PBE0-D3(BJ) run on gas-phase reaction W((CH3)3CN)2(N(CH3)2)2 → W(CH3C(CH3)N)((CH3)3CN)(N(CH3)2)2 + CH3 (remark: not checked against measurements) finished: reaction enthalpy at 298 K = 280.4 kJ/mol, reaction entropy at 298 K and 1 bar = 193 J/(mol K)